DFT results

At the PBE level, AlGaSc₄N₆ (space group C2/m, no. 12) shows a volume of 10.7 Å³/atom. At the PBEsol level, SnSi₄Ge₅ (space group Cm, no. 8) shows a lattice constant a of 6.912 Å, a lattice constant b of 3.990 Å and a lattice constant c of 16.53 Å. At the PET-OMAD-S (machine-learned potential) level, MoW₂Nb (space group Imm2, no. 44) (remark: without LO-TO splitting) shows a top optical phonon of 254 cm-1. According to r2SCAN, a two-dimensional structure of PtTiSe₂STe (remark: doubtful: it includes the strain energy of another functional's geometry) has an energy of mixing from TiPtSe3Te and TiPtS3Te as such sheets of -3.386 meV/atom. According to LAK, Sn₂CuAu (space group P3m1, no. 156) has an energy of formation of 0.04 eV/atom. At the PBE level, a film with its surfaces parallel to the (101̄0) planes of MgTe (about 7 Å thick) shows a lattice constant a of 4.233 Å, a lattice constant b of 6.881 Å, a mean distance to the nearest neighbour of 2.935 Å and a height between the outermost atoms of 6.101 Å. According to PBE, a two-dimensional structure of 2H-WTe₂ (3 layers) has an electron affinity of 3.71 eV. At the PBEsol level, the (100) surface of AgCu2Sn (space group Pmn21) (4.4 Å film) shows a mean distance to the nearest neighbour of 2.617 Å, a distance between the film's outermost nuclei of 2.660 Å and a shortest distance between two atoms of 2.533 Å. According to PBE+D3(BJ), a neutral Se-on-Au antisite (4-fold site) in β-AuSe (space group C2/m) (36-atom cell, Se-rich) has a defect formation energy of 0.45 eV. According to HSE06, a (001) film of Sc2InN3 (about 10 Å thick ({110} on the underlying cubic axes)) has an electron affinity of 2.56 eV. According to PET-OMAD-S (machine-learned potential), TaTiC₂(112̄0) surface (space group R3̄m, no. 166) (7.7 Å film) has a surface energy of 3.85 J/m2. According to r2SCAN, Al₆CuNi₂Pt(112̄0) surface (space group P3m1, no. 156) (4.1 Å film) has a work function of 4.68 eV. According to r2SCAN+D3(BJ), a two-dimensional structure of SnHfSe₄ (space group P2/m, no. 10) (2 layers) has a work function of 6.15 eV. At the r2SCAN level, spinel Co₂CuS₄ shows an energy of formation of -0.53 eV/atom. At the optB88-vdW level, Sn replacing In (SnIn) in GaInAsSb (space group R3m, no. 160) (1 in 7) (remark: doubtful: it includes the strain energy of another functional's geometry) shows a substitution energy of 0.28 eV. At the PBE+D3(BJ) level, 1T-NbS₂ (space group P3̄m1, no. 164) shows an energy of formation of -1.15 eV/atom. In experiments on NbS2 (phase not stated), the formation enthalpy is -1.23 eV/atom (298.15 K).